SrTiO₃ (perovskite, 8 f.u. cell, 7 Ba in place of Sr), one quasi-random cell, stress-free, space group R3m by r2SCAN+rVV10 (remark: not checked against measurements) => mean bond length of Ba 2.824 Å, shortest bond of Ba 2.757 Å, effective coordination number of Ba 11.9, largest displacement of Ba from its ideal site 0.10 Å, mean bond length of Sr 2.779 Å, shortest bond of Sr 2.690 Å
BaTiO₃ (perovskite, 8 f.u. cell, 1 Mg in place of Ba), stress-free, space group P4mm by r2SCAN+rVV10 (remark: not checked against measurements) => mean bond length of Ba 2.822 Å, shortest bond of Ba 2.705 Å, effective coordination number of Ba 11.6, largest displacement of Ba from its ideal site 0.26 Å, mean bond length of Mg 2.060 Å, shortest bond of Mg 2.060 Å
perovskite modification of BaZrO₃, (001) film at -1% biaxial strain, space group I4/mcm by r2SCAN+rVV10 (remark: not checked against measurements) => mean bond length of Ba 2.932 Å, shortest bond of Ba 2.838 Å, effective coordination number of Ba 11.5, largest displacement of Ba from its ideal site 0.00 Å, mean bond length of Zr 2.092 Å, shortest bond of Zr 2.084 Å
SrTiO₃ (perovskite, 8 f.u. cell, 6 Ba in place of Sr), one quasi-random cell, stress-free, space group Cm by r2SCAN+rVV10 (remark: not checked against measurements) => mean bond length of Ba 2.822 Å, shortest bond of Ba 2.755 Å, effective coordination number of Ba 11.9, largest displacement of Ba from its ideal site 0.09 Å, mean bond length of Sr 2.767 Å, shortest bond of Sr 2.677 Å